Computed values

With PBEsol, we obtain for the (100) face of Al2 As3 Ga1 in I-4m2, no. 119 (10.0 Å film) an avg. NN distance r$_{NN}$ of 2.447 Å, a slab thickness between the outermost nuclei of 8.527 Å and a closest atom–atom distance of 2.424 Å.